Simulation summary

At the CCSD(T)//ωB97X-D3(BJ) level, the insertion PtCl2(CO)2(g) + SiH2(g) → Pt(SiH2Cl)Cl(CO)2(g) (remark: the same calculation in ωB97M-V missed its lab check on transition metals' reaction enthalpies) shows a 298 K reaction enthalpy of -346.0 kJ mol⁻¹.

At the ωB97M-V//PBE0-D3(BJ) level, the gas-phase reaction NbCl5 + H2O → NbCl4(OH) + HCl (remark: not checked against measurements) shows a ΔH_298K for the reaction of -6.7 kJ mol⁻¹, a free energy change ΔG for the reaction at 298 K, 1 bar of -10 kJ mol⁻¹, a free energy change ΔG for the reaction at 500 K, 1 bar of -12 kJ mol⁻¹ and a free energy change ΔG for the reaction at 700 K, 1 bar of -16 kJ mol⁻¹.

According to PBE0-D3(BJ), the gas-phase reaction AlH2(NEtMe) → AlH + HNEtMe (remark: not checked against measurements) has a ΔH_298K for the reaction of 210.7 kJ mol⁻¹ and a reaction entropy change at 298 K, 1 bar of 142 J/(mol K).

At the RPBE//PBE0-D3(BJ) level, the gas-phase reaction CH3CH(CH3)NH2 → CH3CHCH3 + NH2 (remark: not checked against measurements) shows a ΔH_298K of reaction of 308.4 kJ mol⁻¹.

At the PBE0-D3(BJ)//ωB97X-D3(BJ) level, the exchange reaction SiCl4(g) + AlI3(g) → SiCl3I(g) + AlClI2(g) (remark: not checked against measurements) shows a 298 K reaction enthalpy of 10.1 kJ mol⁻¹.

According to PBE0-D3(BJ), the gas-phase reaction ZnH(vinyl) → Zn + C2H4 (remark: not checked against measurements) has a ΔH_298K for the reaction of -29.4 kJ mol⁻¹ and a reaction entropy change at 298 K, 1 bar of 94 J/(mol K).

At the PBE0-D3(BJ)//ωB97X-D3(BJ) level, the gas-phase reaction HfCp2Cl2 + cyclo[OSiH2OSiH2] → Hf(OSiH2OSiH2Cl)Cp2Cl (second reactant: a molecular model of a siloxane ring of two Si; surface modeled: silica) (remark: not checked against measurements) shows a 298 K reaction enthalpy of -119.8 kJ mol⁻¹.

At the ωB97M-V//ωB97X-D3(BJ) level, the gas-phase reaction CoCp(CO)2 + Si(NH2)4 → Co(NHSi(NH2)3)(CO)2 + CpH (second reactant: a molecular model of an amino group; surface modeled: silicon nitride) (remark: not checked against measurements; the new group bends back onto the metal, which a surface may not allow; a ground state's spin is unsure) shows a 298 K reaction enthalpy of 102.3 kJ mol⁻¹, a reaction Gibbs energy ΔrG at 100 °C and 1 bar of 88.9 kJ mol⁻¹, a reaction Gibbs energy ΔrG at 200 °C and 1 bar of 86.2 kJ mol⁻¹, a reaction Gibbs energy ΔrG at 300 °C and 1 bar of 83.7 kJ mol⁻¹ and a reaction Gibbs energy ΔrG at 400 °C and 1 bar of 81.3 kJ mol⁻¹.

According to ωB97M-V//ωB97X-D3(BJ), the oxidative addition reaction Co(CH2CHCH2)(CO)2 + NH3 → CoH(CH2CHCH2)(NH2)(CO)2 in the gas phase (remark: this method missed its lab check on transition metals' reaction enthalpies; a species has a lower, rearranged form) has a 298 K reaction enthalpy of 114.2 kJ mol⁻¹, a reaction Gibbs energy ΔrG at 100 °C and 1 bar of 171.9 kJ mol⁻¹, a reaction Gibbs energy ΔrG at 200 °C and 1 bar of 187.1 kJ mol⁻¹, a reaction Gibbs energy ΔrG at 300 °C and 1 bar of 202.0 kJ mol⁻¹ and a reaction Gibbs energy ΔrG at 400 °C and 1 bar of 216.7 kJ mol⁻¹.

At the r²SCAN-D4//ωB97X-D3(BJ) level, the exchange reaction Ga(CH3)3(g) + AlH3(g) → GaH(CH3)2(g) + AlH2(CH3)(g) (remark: not checked against measurements) shows a 298 K reaction enthalpy of -14.4 kJ mol⁻¹.

At the ωB97M-V//ωB97X-D3(BJ) level, the gas-phase reaction HfI4 + SiF(OSiH3)3 → HfFI3 + SiI(OSiH3)3 (second reactant: a molecular model of a fluoride; surface modeled: silica) (remark: not checked against measurements) shows a 298 K reaction enthalpy of 31.9 kJ mol⁻¹, a reaction Gibbs energy ΔrG at 100 °C and 1 bar of 22.8 kJ mol⁻¹, a reaction Gibbs energy ΔrG at 200 °C and 1 bar of 19.9 kJ mol⁻¹, a reaction Gibbs energy ΔrG at 300 °C and 1 bar of 17.0 kJ mol⁻¹ and a reaction Gibbs energy ΔrG at 400 °C and 1 bar of 14.0 kJ mol⁻¹.

According to r²SCAN+rVV10//PBE0-D3(BJ), the gas-phase reaction CH3C(CH2)NC(CH3)NC(CH3)CH3 → CH3C(CH2)NCCH3 + CH3C(CH3)N (remark: not checked against measurements) has a ΔH_298K of reaction of 310.8 kJ mol⁻¹.

According to rev-vdW-DF2//PBE0-D3(BJ), the gas-phase reaction Hf(N(CH3)2)3Cp → Hf(N(CH3)2)3 + Cp (remark: not checked against measurements) has a ΔH_298K of reaction of 393.5 kJ mol⁻¹.

At the PW6B95-D3(BJ)//ωB97X-D3(BJ) level, the exchange reaction BF3(g) + AlCl3(g) → BClF2(g) + AlCl2F(g) (remark: not checked against measurements) shows a 298 K reaction enthalpy of 42.8 kJ mol⁻¹.

According to ωB97M(2)//PBE0-D3(BJ), the gas-phase reaction N2H4 → NH2NH + H (remark: not checked against measurements) has a ΔH_298K of reaction of 342.4 kJ mol⁻¹.

According to CCSD(T)//PBE0-D3(BJ), the gas-phase reaction ZnH(NH2) → Zn + NH3 (remark: not checked against measurements) has a ΔH_298K for the reaction of 9.7 kJ mol⁻¹.